Computed values

FeMnYSrO₆ (P1̄, triclinic) was studied in r2SCAN+U, where its mass density equals 5.67 g/cm³ and its ΔE vs. competing phases equals 12 meV per atom.